Within DFT-r2SCAN, CrZrHfN<sub>3</sub> in No. 107 (on the lattice of HfZrTiN3) is found to have a density of states within about 0.2 eV of the Fermi energy of 0.269 states/eV per atom, a spin polarization near the Fermi level of 11.01 % and a maximum local spin moment of 3.066 μB.
Pd<sub>5</sub>Sc in No. 216 was studied in DFT-PBE, where its density of states within about 0.2 eV of the Fermi energy equals 0.830 states/eV per atom.
TaWC2 in C2/m (-1.5% biaxial strain in the (001) plane) was studied in DFT-PBEsol, where its density of states within about 0.2 eV of the Fermi energy equals 0.353 states/eV per atom, its energy relative to the unstrained structure equals 11.11 meV/atom and its average in-plane stress (tensile positive) equals -11.16 GPa.
A free-standing 2D crystal of VHfSSe<sub>3</sub> was studied in DFT-r2SCAN, where its density of states within about 0.2 eV of the Fermi energy equals 0.258 states/eV per atom, its spin polarization near the Fermi level equals 61.91 % and its maximum local spin moment equals 1.448 μB.
Within DFT-PBEsol, a free-standing 2D crystal of Ge is found to have a density of states within about 0.2 eV of the Fermi energy of 0.114 states/eV per atom and a mean 2D Young's modulus of 54.29 N/m.
Within DFT-PBE, a free-standing 2D crystal of TiWTe<sub>4</sub> is found to have a density of states within about 0.2 eV of the Fermi energy of 0.668 states/eV per atom.
LaFe2 in Fd-3m (no spin) was studied in DFT-r2SCAN, where its density of states within about 0.2 eV of the Fermi energy equals 2.008 states/eV per atom.
ZnGeAs<sub>2</sub> in No. 160 (+1.8% shear strain between [1-100] and [0001]) was studied in DFT (LDA) (remark: doubtful: the k-mesh, or the interpolation on it, may be too coarse), where its density of states within about 0.2 eV of the Fermi energy equals 0.167 states/eV per atom and its average v<sub>F</sub> equals 4.713 10⁵ m/s.
Within DFT-PBE, PtMnGeSi in No. 4 is found to have a density of states within about 0.2 eV of the Fermi energy of 0.469 states/eV per atom, a spin polarization near the Fermi level of -4.83 % and a maximum local spin moment of 1.497 μB.
Zn<sub>4</sub>PdPtLi<sub>2</sub> in No. 166 (-3% uniaxial strain along [11-20]) was studied in DFT-PBEsol, where its density of states within about 0.2 eV of the Fermi energy equals 0.294 states/eV per atom, its energy relative to the unstrained structure equals 0.889 meV/atom and its longitudinal stress in uniaxial tension (+) or compression (−) equals 0.288 GPa.
Within TPSS, L11 CuNi in No. 166 (remark: doubtful) is found to have a density of states within about 0.2 eV of the Fermi energy of 0.805 states/eV per atom and a spin polarization near the Fermi level of -22.04 %.
Within DFT-PBEsol, CoMnTl<sub>2</sub>Br<sub>6</sub> in No. 164 (+2.25% biaxial strain in the (0001) plane, other dimensions held) is found to have a density of states within about 0.2 eV of the Fermi energy of 0.727 states/eV per atom, a spin polarization near the Fermi level of -71.52 % and a maximum local spin moment of 4.334 μB.